{"compound": "NiPtCo", "space_group": "Imm2, orthorhombic", "system": "(010) facet, 5.4 Å slab", "method": "EAM (force field)", "surface energy per unit area [J/m2]": 2.4}
{"compound": "EuAl4", "space_group": "I4/mmm", "system": "(100) surface, 4.3 Å film", "method": "GGA-PBE", "surface energy per unit area [J/m2]": 1.0}
{"compound": "NbTiN2", "space_group": "I41/amd, tetragonal", "system": "(001) facet, 6.5 Å slab", "method": "PET-OMAD-S (machine-learned potential)", "surface energy per unit area [J/m2]": 1.1}
{"compound": "GaInN2", "space_group": "I-42d, tetragonal", "system": "(110) facet, 3.4 Å slab", "method": "PET-OMAD-S (machine-learned potential)", "surface energy per unit area [J/m2]": 1.4}
{"compound": "α-cristobalite silica", "system": "(001) facet, 7.1 Å slab", "measured": "SiO2 (phase not stated): mean surface energy 0.2577 J/m² (powder, filler surface in air, sum of dispersion and polar components, gravimetric wetting measurement)", "method": "rigid-ion Morse (force field)", "surface energy per unit area [J/m2]": 2.3}
{"compound": "rocksalt tin monoselenide", "space_group": "Fm-3m, cubic", "system": "(110) facet, 10.5 Å slab", "method": "CHGNet 0.3.0 (machine-learned potential)", "surface energy per unit area [J/m2]": 0.1}
{"compound": "Cd2AsCl", "space_group": "P3m1, trigonal", "system": "(11-20) facet, 8.9 Å slab", "method": "r²SCAN", "remark": "doubtful: it includes the strain energy of another functional's geometry", "surface energy per unit area [J/m2]": 0.2}
{"compound": "ZnMgO2", "space_group": "P3m1, trigonal", "system": "(11-20) facet, 8.2 Å slab", "method": "BLYP", "remark": "doubtful: it includes the strain energy of another functional's geometry", "surface energy per unit area [J/m2]": 1.0}